Crystal, Space group, Case, Functional, N(E) within ~0.4 eV of EF [states/eV per atom]
hexagonal B2 Co3 Lu1, "P6/mmm, #191", -, PBEsol, 0.631
La2Ir5B4, Fmmm, "neutral B vacancy, 33-atom cell", r²SCAN+SOC, 0.206